* the aqueous cleavage of the Al-N bond of Al(NH2)2(NH3)-NHAl(NH2)2(NH3) (a cluster model of AlN) by F⁻, 3 further explicit waters, etchant at 1 mol/L, a path on which the metal first binds the new group: PBE0-D3(BJ)/SMD//B3LYP-D4 (remark: this method missed its lab check; the change with temperature is unreliable; the metal has fewer neighbors than in many solids, so may react far more easily than its film; the metal may hold too few waters; ωB97M-V's barriers on metals are below measured ones; forms with a further bridge, which can be much lower, were left out) log₁₀(k_TST/s⁻¹) per bond (80 °C, [etchant] = 1 M) 3.7